Relaxed structures from a DFT study of interstitial Li at the P core of the perfect 60° dislocation in InP (F-43m)

They can include metastable forms and reference structures, such as a clean host or a free molecule. Learned potentials proposed many of the starting structures, and made any amorphous part.

The defect in the dipole's cell (In288LiP288, charge +3), relaxed in r2SCAN:
577
Lattice="19.6787 -20.5315 -0.9592 23.5939 20.5315 0.4259 0 0 16.707" pbc="T T T"
P 25.757 -0.472 -0.322
In 19.038 -2.97 -0.071
P 16.677 -3.862 0.019
P 23.937 -3.846 -0.047
In 26.351 -2.988 -0.041
P 11.505 -0.823 -0.022
P 21.719 -7.256 0.122
In 24.126 -6.406 0.098
P 31.58 -3.567 0.1
In 12.068 -3.327 0.094
P 21.529 -17.539 0.198
In 23.977 -16.661 0.197
P 24.145 -14.097 0.222
In 26.585 -13.26 0.246
In 19.349 -13.246 0.249
P 19.388 -10.687 0.246
P 26.65 -10.676 0.203
In 21.785 -9.817 0.195
In 29.08 -9.795 0.239
P 29.095 -7.187 0.151
In 16.903 -6.416 0.182
In 31.523 -6.22 0.203
In 16.814 -16.702 0.255
P 16.964 -14.15 0.319
P 14.544 -7.316 0.335
In 14.623 -9.861 0.357
In 34.209 -2.893 0.407
P 12.242 -10.709 0.506
In 9.801 -6.65 0.609
P 42.18 -0.476 0.567
In 37.478 0.428 0.604
P 7.394 -7.349 0.737
P 9.792 -4.148 0.748
P 35.008 -0.419 0.688
P 38.008 2.947 0.758
In 5.361 -2.938 0.911
In 33.451 4.06 0.932
In 35.859 7.299 0.87
P 33.443 6.568 0.987
P 6.085 -0.453 1.128
In 1.362 0.457 1.083
P 31.094 3.177 1.063
In 31.009 10.661 1.087
In 8.59 0.407 1.2
P 9.23 2.905 1.222
In 28.658 7.339 1.167
P 28.614 9.865 1.193
P 11.781 6.278 1.299
P 26.309 6.414 1.302
In 14.2 7.236 1.349
P 14.214 9.84 1.274
P 21.491 9.811 1.343
In 16.655 10.682 1.335
In 23.889 10.687 1.301
P 23.957 13.245 1.335
P 16.733 13.261 1.331
In 26.347 14.144 1.281
In 11.795 3.655 1.354
In 26.448 3.87 1.361
P 19.12 6.393 1.4
In 21.529 7.252 1.377
In 19.181 14.094 1.364
P 19.416 16.654 1.427
P 26.557 16.698 1.377
In 21.874 17.54 1.425
P 16.858 2.966 1.49
P 24.104 2.954 1.482
In 19.277 3.833 1.499
P 14.857 -0.502 1.632
P 22.14 -0.463 1.746
P 29.322 -0.422 1.726
In 17.261 0.42 1.681
In 24.516 0.424 1.727
P 20.268 -3.847 2.032
In 22.659 -2.988 2.008
In 31.427 0.855 2.026
P 27.684 -3.802 2.081
In 15.487 -3.003 2.099
In 30.127 -2.893 2.127
P 25.38 -7.244 2.196
In 20.491 -6.402 2.196
In 27.802 -6.377 2.221
Li 12.162 -1.42 2.205
P 17.948 -17.587 2.33
In 20.357 -16.662 2.286
P 20.53 -14.106 2.329
In 22.94 -13.23 2.303
P 22.999 -10.667 2.282
P 30.281 -10.719 2.341
In 18.195 -9.827 2.331
In 25.417 -9.815 2.278
P 18.108 -7.272 2.267
P 32.734 -7.159 2.315
P 13.174 -3.957 2.341
In 15.812 -13.259 2.407
P 15.819 -10.717 2.421
In 13.342 -6.509 2.435
In 35.208 -6.387 2.456
P 35.397 -3.811 2.502
In 11.047 -9.927 2.616
In 37.913 -2.997 2.556
P 10.999 -7.408 2.683
P 38.576 -0.493 2.682
In 41.027 0.418 2.65
In 34.056 0.676 2.816
In 6.285 -6.454 2.85
In 8.8 -3.176 2.903
In 36.953 3.912 2.855
P 37.016 6.441 2.941
P 6.403 -3.91 2.971
P 34.561 3.159 2.996
In 32.259 7.361 3.093
P 2.485 -0.433 3.181
In 4.949 0.465 3.212
P 5.486 2.992 3.25
In 29.919 4.039 3.164
P 29.869 6.548 3.241
P 32.218 9.878 3.159
In 7.985 3.794 3.305
P 8.111 6.373 3.304
In 27.446 10.716 3.296
In 13.008 10.755 3.349
P 9.587 -0.73 3.354
In 10.566 7.201 3.372
In 25.117 7.275 3.395
P 17.87 9.822 3.429
P 25.07 9.825 3.383
In 20.293 10.671 3.432
P 20.372 13.234 3.449
P 27.485 13.259 3.356
In 22.787 14.109 3.431
P 13.157 2.922 3.488
P 27.646 3.006 3.454
P 15.465 6.403 3.455
P 22.736 6.391 3.468
In 17.895 7.255 3.479
P 23.025 16.665 3.506
In 25.442 17.585 3.479
P 20.514 2.966 3.606
In 15.597 3.838 3.552
In 22.901 3.839 3.559
In 13.705 0.432 3.738
P 18.516 -0.453 3.81
P 25.755 -0.473 3.846
In 20.909 0.427 3.807
In 28.077 0.496 3.774
P 23.932 -3.848 4.116
In 19.057 -2.975 4.104
In 26.347 -2.989 4.13
P 16.704 -3.878 4.19
P 21.715 -7.258 4.287
P 29.095 -7.185 4.326
In 24.122 -6.408 4.269
P 31.581 -3.567 4.276
P 21.516 -17.534 4.37
In 16.814 -16.703 4.424
In 23.96 -16.64 4.365
P 24.137 -14.081 4.394
In 19.349 -13.249 4.421
In 26.577 -13.243 4.413
P 19.386 -10.69 4.412
P 26.647 -10.664 4.375
In 21.783 -9.82 4.366
In 29.08 -9.793 4.411
In 16.914 -6.431 4.357
In 31.523 -6.22 4.379
P 16.962 -14.149 4.481
In 14.634 -9.898 4.517
P 14.565 -7.361 4.485
P 11.519 -0.711 4.475
In 12.068 -3.216 4.573
In 34.21 -2.893 4.583
P 12.248 -10.729 4.683
P 42.139 -0.476 4.737
In 9.813 -6.651 4.803
In 37.483 0.429 4.779
P 7.404 -7.349 4.921
P 35.01 -0.418 4.863
P 38.007 2.95 4.93
P 9.789 -4.149 4.976
In 35.86 7.282 5.046
In 5.374 -2.946 5.083
In 33.451 4.053 5.107
In 1.3 0.47 5.244
P 31.094 3.172 5.239
P 33.443 6.56 5.163
P 6.08 -0.455 5.325
In 28.66 7.339 5.343
In 31.013 10.66 5.265
In 8.593 0.394 5.424
P 9.223 2.895 5.418
P 28.617 9.865 5.372
In 11.787 3.646 5.544
In 26.45 3.872 5.537
P 11.776 6.271 5.483
P 26.311 6.415 5.479
In 14.195 7.229 5.528
P 14.211 9.834 5.453
P 21.489 9.811 5.52
In 16.651 10.678 5.512
In 23.887 10.687 5.477
P 23.955 13.244 5.512
P 16.728 13.257 5.507
In 19.175 14.09 5.538
In 26.346 14.142 5.457
P 19.119 6.392 5.577
In 21.527 7.252 5.554
P 19.401 16.651 5.601
P 26.564 16.695 5.552
In 21.855 17.537 5.593
P 16.861 2.963 5.67
P 24.107 2.955 5.658
In 19.28 3.834 5.679
P 14.912 -0.531 5.875
P 22.16 -0.465 5.92
P 29.319 -0.423 5.9
In 17.293 0.424 5.883
In 24.53 0.425 5.902
P 20.289 -3.854 6.204
In 22.676 -2.991 6.182
In 31.427 0.849 6.198
P 27.681 -3.802 6.254
In 15.561 -3.022 6.288
In 30.124 -2.894 6.302
P 18.12 -7.286 6.439
P 25.377 -7.242 6.371
In 20.5 -6.408 6.37
In 27.8 -6.377 6.395
P 17.944 -17.585 6.507
In 20.354 -16.664 6.465
P 20.527 -14.106 6.506
In 22.937 -13.229 6.484
P 22.994 -10.665 6.459
P 30.279 -10.712 6.517
In 18.2 -9.84 6.505
In 25.414 -9.814 6.455
P 32.733 -7.158 6.492
P 13.314 -4.1 6.544
In 15.817 -13.278 6.579
P 15.828 -10.74 6.589
In 13.39 -6.63 6.607
In 35.207 -6.387 6.633
P 35.396 -3.811 6.68
In 37.913 -2.997 6.736
In 11.049 -9.956 6.793
In 41.025 0.419 6.839
P 11.017 -7.441 6.861
P 38.574 -0.492 6.862
In 6.279 -6.465 7.028
In 34.056 0.673 6.993
In 36.953 3.905 7.034
In 8.784 -3.212 7.122
P 37.017 6.433 7.121
P 6.384 -3.921 7.158
P 34.56 3.155 7.174
P 2.41 -0.429 7.333
In 4.836 0.498 7.328
In 29.919 4.033 7.34
In 32.258 7.349 7.268
P 32.217 9.864 7.334
P 5.462 3.007 7.413
P 29.867 6.542 7.417
In 7.957 3.835 7.466
P 8.097 6.403 7.471
In 10.558 7.211 7.543
In 27.443 10.712 7.472
In 13.007 10.756 7.525
P 27.478 13.254 7.534
P 27.646 3.003 7.63
P 15.451 6.374 7.632
P 22.737 6.393 7.645
In 25.117 7.274 7.571
P 17.862 9.809 7.605
P 25.067 9.824 7.559
In 20.285 10.663 7.609
P 20.361 13.227 7.624
In 22.776 14.104 7.605
In 25.408 17.583 7.632
P 9.582 -0.785 7.669
P 13.126 2.851 7.675
In 15.574 3.802 7.731
In 22.906 3.842 7.735
In 17.883 7.239 7.656
P 22.999 16.661 7.675
P 20.522 2.967 7.783
In 13.694 0.352 7.926
P 18.567 -0.46 7.985
P 25.759 -0.474 8.025
In 20.946 0.431 7.984
In 28.08 0.494 7.952
P 23.938 -3.848 8.297
In 19.103 -2.98 8.286
In 26.352 -2.99 8.308
In 24.125 -6.408 8.448
P 16.762 -3.898 8.373
In 23.958 -16.647 8.55
In 21.784 -9.821 8.546
P 21.718 -7.259 8.467
P 29.092 -7.182 8.503
In 16.936 -6.452 8.536
P 31.579 -3.566 8.453
P 21.514 -17.534 8.553
In 16.815 -16.705 8.606
P 24.135 -14.085 8.575
In 19.349 -13.252 8.601
In 26.572 -13.241 8.596
P 19.386 -10.693 8.593
P 26.643 -10.662 8.554
In 29.076 -9.789 8.588
In 31.521 -6.219 8.555
P 16.962 -14.153 8.662
In 14.651 -9.95 8.698
P 14.605 -7.424 8.671
In 12.131 -3.452 8.651
P 11.547 -0.94 8.716
In 34.209 -2.893 8.761
P 12.25 -10.736 8.869
P 42.149 -0.475 8.925
In 9.813 -6.714 8.978
P 35.008 -0.419 9.042
In 37.481 0.426 8.96
P 7.395 -7.372 9.095
P 38.008 2.946 9.11
P 9.807 -4.217 9.155
In 5.3 -2.943 9.227
In 35.859 7.275 9.227
In 33.451 4.05 9.286
P 33.441 6.557 9.343
P 5.904 -0.427 9.431
In 1.317 0.467 9.447
P 31.093 3.171 9.417
In 31.006 10.639 9.439
In 8.311 0.469 9.491
In 28.657 7.331 9.519
P 28.609 9.855 9.548
P 9.165 2.908 9.561
P 14.208 9.829 9.628
In 26.33 14.14 9.629
In 11.75 3.647 9.706
In 26.45 3.869 9.714
P 11.763 6.269 9.651
P 26.308 6.412 9.656
In 14.189 7.223 9.701
In 21.527 7.251 9.73
P 21.485 9.809 9.696
In 16.649 10.675 9.688
In 23.883 10.684 9.653
P 23.943 13.241 9.686
P 16.727 13.255 9.684
In 19.174 14.09 9.716
P 26.507 16.695 9.716
P 16.866 2.959 9.845
P 24.108 2.954 9.835
P 19.119 6.393 9.753
P 19.404 16.651 9.78
In 21.859 17.539 9.777
In 19.284 3.836 9.852
P 14.993 -0.546 10.013
In 17.349 0.429 10.044
P 22.169 -0.465 10.107
P 29.318 -0.423 10.081
In 24.537 0.425 10.084
P 20.304 -3.856 10.398
P 27.681 -3.802 10.434
In 22.688 -2.991 10.368
In 31.425 0.849 10.381
In 15.599 -3.037 10.45
In 30.125 -2.894 10.481
In 20.354 -16.663 10.65
P 22.994 -10.666 10.64
In 25.413 -9.814 10.636
P 18.129 -7.29 10.628
P 25.376 -7.242 10.552
In 20.509 -6.411 10.553
In 27.799 -6.377 10.574
P 17.943 -17.583 10.69
P 20.526 -14.105 10.688
In 22.937 -13.229 10.665
P 30.278 -10.709 10.691
In 18.203 -9.844 10.689
P 32.733 -7.157 10.667
P 13.389 -4.191 10.67
In 15.82 -13.287 10.766
P 15.834 -10.751 10.787
In 13.421 -6.706 10.787
In 35.208 -6.387 10.81
P 35.397 -3.811 10.857
In 37.916 -2.997 10.915
In 11.048 -9.96 10.981
P 38.576 -0.492 11.042
In 41.027 0.42 11.022
P 11.026 -7.442 11.05
P 11.448 -0.913 11.058
In 6.256 -6.488 11.192
In 8.655 -3.215 11.194
In 34.055 0.672 11.173
In 36.954 3.902 11.213
P 6.288 -3.944 11.298
P 37.018 6.429 11.301
P 34.56 3.154 11.353
In 32.256 7.35 11.448
P 9.335 -0.733 11.485
P 2.449 -0.431 11.537
In 29.917 4.035 11.518
P 32.215 9.866 11.514
In 4.893 0.488 11.578
P 5.469 3.006 11.601
In 7.962 3.827 11.646
P 29.866 6.544 11.595
In 27.436 10.703 11.648
P 8.098 6.399 11.653
In 10.556 7.216 11.718
In 25.115 7.27 11.749
P 25.061 9.818 11.736
In 13.008 10.757 11.7
P 27.459 13.243 11.705
P 13.121 2.904 11.838
P 27.645 3.004 11.809
P 15.454 6.384 11.806
P 22.735 6.391 11.821
In 17.887 7.244 11.832
P 17.864 9.813 11.782
In 20.287 10.665 11.786
P 20.363 13.229 11.802
In 22.777 14.106 11.785
In 25.417 17.586 11.829
In 13.634 0.401 11.938
In 15.585 3.814 11.905
In 22.906 3.841 11.912
P 23.006 16.663 11.859
P 20.521 2.966 11.958
In 28.079 0.495 12.133
P 18.567 -0.46 12.166
P 25.759 -0.473 12.209
In 20.945 0.432 12.167
P 23.939 -3.848 12.485
In 12.036 -3.262 12.546
In 19.099 -2.98 12.47
In 26.353 -2.989 12.49
In 24.126 -6.409 12.631
P 16.754 -3.89 12.566
P 31.58 -3.566 12.631
P 21.519 -17.536 12.733
In 23.964 -16.647 12.736
P 26.646 -10.665 12.733
In 21.784 -9.82 12.729
P 21.719 -7.258 12.654
P 29.094 -7.184 12.681
In 16.937 -6.442 12.716
In 31.522 -6.219 12.732
In 16.814 -16.702 12.79
P 24.138 -14.086 12.755
In 19.348 -13.249 12.784
In 26.578 -13.246 12.779
P 19.386 -10.69 12.78
In 29.078 -9.791 12.767
P 16.961 -14.149 12.854
In 14.654 -9.947 12.894
P 14.612 -7.422 12.88
In 34.211 -2.893 12.939
P 12.254 -10.739 13.049
In 9.835 -6.588 13.134
P 42.156 -0.474 13.105
In 37.483 0.427 13.139
P 35.01 -0.419 13.221
P 7.425 -7.316 13.263
P 9.778 -4.051 13.259
P 38.008 2.947 13.29
In 5.347 -2.932 13.424
In 35.859 7.273 13.406
In 33.45 4.05 13.463
P 33.441 6.557 13.52
P 6.13 -0.448 13.615
In 1.326 0.464 13.633
P 31.092 3.173 13.595
In 31.024 10.684 13.615
In 8.644 0.423 13.688
P 9.232 2.924 13.732
In 28.665 7.349 13.697
P 28.627 9.878 13.723
P 11.776 6.301 13.826
P 26.316 6.42 13.833
P 14.214 9.841 13.804
In 23.885 10.686 13.831
In 26.339 14.145 13.809
In 11.79 3.695 13.898
In 26.452 3.876 13.892
P 19.118 6.391 13.929
In 14.203 7.238 13.88
In 21.526 7.251 13.907
P 21.487 9.81 13.873
In 16.654 10.682 13.865
P 23.95 13.244 13.864
P 16.731 13.26 13.861
In 19.178 14.092 13.895
P 26.543 16.701 13.9
P 16.859 2.966 14.019
P 24.109 2.958 14.012
In 19.28 3.832 14.028
P 19.409 16.653 13.959
In 21.865 17.54 13.96
P 14.867 -0.53 14.085
In 17.259 0.423 14.174
P 22.161 -0.463 14.29
P 29.319 -0.423 14.259
In 24.531 0.428 14.265
In 22.677 -2.988 14.549
P 20.29 -3.85 14.587
P 27.683 -3.803 14.614
In 15.506 -3.019 14.598
In 31.424 0.851 14.557
P 25.38 -7.245 14.731
In 20.501 -6.405 14.736
P 13.225 -4.036 14.701
In 30.126 -2.895 14.658
In 20.357 -16.663 14.827
In 22.941 -13.232 14.844
P 22.998 -10.668 14.819
In 25.417 -9.817 14.815
P 18.119 -7.276 14.816
P 32.735 -7.155 14.845
In 27.802 -6.379 14.753
P 17.947 -17.585 14.868
P 20.53 -14.106 14.866
P 30.281 -10.71 14.87
In 18.199 -9.831 14.87
In 13.376 -6.566 14.921
In 15.815 -13.269 14.954
P 15.827 -10.73 14.989
In 35.209 -6.385 14.987
P 35.4 -3.81 15.035
In 11.043 -9.921 15.137
In 37.918 -2.996 15.093
P 11.008 -7.398 15.201
P 38.581 -0.492 15.22
In 41.033 0.418 15.201
In 34.054 0.674 15.349
In 6.274 -6.462 15.372
In 8.729 -3.17 15.422
In 36.953 3.907 15.391
P 6.351 -3.918 15.492
P 34.56 3.156 15.53
P 37.018 6.435 15.481
In 32.259 7.363 15.622
P 2.506 -0.434 15.695
In 4.978 0.461 15.719
In 29.918 4.04 15.695
P 32.217 9.88 15.687
P 9.507 -0.736 15.816
P 5.492 2.993 15.772
In 7.987 3.804 15.829
P 8.111 6.381 15.828
P 29.869 6.55 15.772
In 27.443 10.713 15.823
In 10.563 7.214 15.905
In 25.116 7.273 15.924
P 25.068 9.823 15.911
In 13.01 10.759 15.878
P 27.476 13.255 15.882
P 13.145 2.901 16
P 27.646 3.007 15.986
P 15.461 6.393 15.984
P 22.736 6.39 15.997
In 17.892 7.25 16.01
P 17.869 9.819 15.959
In 20.291 10.669 15.964
P 20.37 13.232 15.979
In 22.786 14.109 15.963
P 23.024 16.666 16.036
In 25.44 17.588 16.007
In 13.637 0.376 16.107
P 20.514 2.966 16.135
In 15.583 3.824 16.081
In 22.901 3.838 16.088
P 18.498 -0.451 16.321
In 20.897 0.426 16.332
In 28.078 0.497 16.309
